{"formula": "MoNbS8Ta2", "sg": "Pmm2", "xc": "rVV10", "remark": "without LO-TO splitting", "highest zone-center phonon [cm⁻¹]": 383}